Simulation summary

* As3 Cd4 Cs1 (P4/mmm): hybrid DFT (HSE06) heat of formation -0.32 eV per atom
* B2 MnNi: DFT (r2SCAN) heat of formation -0.29 eV per atom
* B4 Co6 Y1 Zr1 (Pmmm): DFT (r2SCAN) heat of formation -0.44 eV per atom
* Ca1 Cu2 O4 (I4₁/a): r2SCAN+rVV10 heat of formation -1.55 eV per atom
* Sb2 Se2 Te1 (R-3m): r2SCAN+rVV10 heat of formation -0.23 eV per atom
* delafossite YCuO2 (R-3m): DFT (r2SCAN) heat of formation -2.60 eV per atom
* Cu3 Mn3 O8 (P4₃2₁2): r2SCAN+U heat of formation -1.45 eV per atom
* MnVO4 (Imma): r2SCAN+U heat of formation -2.20 eV per atom